Computed values

| Crystal | Symmetry | Case | Method | Workfunction [eV] |
|---|---|---|---|---|
| ZrSnBi | P4/nmm | (100) surface, ending in ZrSnBi over ZrSnBi | r²SCAN+rVV10 | 4.21 |
| CoCrP (001) surface | Pnma, orthorhombic | outermost layer Cr, subsurface P | r2SCAN | 4.37 |